PET-OMat-S (machine-learned potential) run on Ni₆AlGaSi₄ [P6/mmm, no. 191] finished: formation energy per atom = -0.47 eV atom⁻¹
RPA@r2SCAN run on Zr₂VAg [P4/mmm, no. 123] finished: formation energy per atom = 0.03 eV atom⁻¹
HSE06 run on ordered Hg₀.₅Zn₀.₅Se [Pmc2₁, no. 26] finished: formation energy per atom = -0.57 eV atom⁻¹
PBEsol run on AlBNSb [P3m1] finished: formation energy per atom = -0.08 eV atom⁻¹
PBEsol run on Pd₈Zn₂P [C2/m, no. 12] finished: formation energy per atom = -0.40 eV atom⁻¹
LDA run on Zr6CBi [R-3] finished: formation energy per atom = -0.36 eV atom⁻¹
LDA run on Ti₂CdI₄ [C2/m, no. 12] (remark: doubtful: it includes the strain energy of another functional's geometry) finished: formation energy per atom = -0.82 eV atom⁻¹
r2SCAN run on Re2Ti2S3Te5 [P3m1] (remark: doubtful: it includes the strain energy of another functional's geometry) finished: formation energy per atom = -0.44 eV atom⁻¹
HSE06 run on PbZn₄Te₅ [I4/mmm, no. 139] (remark: doubtful: it includes the strain energy of another functional's geometry) finished: formation energy per atom = -0.24 eV atom⁻¹
PBEsol run on K₃ClBr₂ [P3̄m1, no. 164] finished: formation energy per atom = -1.90 eV atom⁻¹
MACE-MPA-0 (machine-learned potential) run on AuAlGeSe4 [I-4] finished: formation energy per atom = -0.41 eV atom⁻¹
vdW-DF2 run on ordered InSe₁.₂₅S₀.₇₅ [Cm, no. 8], Cm ordering, 40% unlike pairs (remark: doubtful: it includes the strain energy of another functional's geometry) finished: formation energy per atom = -0.30 eV atom⁻¹